Simulation summary

When the (100) facet of V₄Pd (Fmmm, No. 69) (9.2 Å film) is calculated with HSEsol, the work function Φ is 3.9 eV. We ran MS-B86bl on a (001) surface slab of BaSnCuSe₃ (about 9 Å thick (on the ordered crystal's own axes), with S for the outermost Se) and found that its work function Φ is 4.4 eV. We ran PBEsol on a (100) surface slab of ZrNb₂C₂ (about 10 Å thick (on the ordered crystal's own axes), with Ge for the outermost C) and found that its work function Φ is 4.6 eV. We ran HSE06+D3(BJ) on a sheet of VSb3Se8 (R-3m) (1 layer) (remark: doubtful) and found that its work function Φ is 5.6 eV. We ran LDA on a sheet of HfSnSSe3 (Pm) (1 layer) (remark: doubtful) and found that its work function Φ is 6.2 eV. When the (11-20) surface of Ba2Zn2SiSn (P-6m2) (6.7 Å film) is calculated with LDA, the work function Φ is 2.9 eV. When the (110) facet of Z-phase NbCrN (4.2 Å film) is calculated with optB88-vdW, the work function Φ is 3.7 eV. We ran r2SCAN on the (110) facet of CuZnBi (F4̄3m, No. 216) (8.7 Å film) (remark: doubtful) and found that its work function Φ is 3.8 eV. When a (110) surface slab of Pt₃Pd₂ (about 8 Å thick ({100} on the underlying cubic axes)) is calculated with PBEsol, the work function Φ is 5.5 eV. When a (100) film of MgZrSb (about 11 Å thick (on the ordered crystal's own axes)) is calculated with vdW-DF3-opt2, the work function Φ is 4.1 eV. When a (0001) surface slab of Cr₂Mn (about 12 Å thick ({111} on the underlying cubic axes)) is calculated with r2SCAN, the work function Φ is 4.1 eV. We ran optB88-vdW on the (112̄0) facet of RbCrSe₂ (R3̄m, No. 166) (5.7 Å film) and found that its work function Φ is 3.3 eV.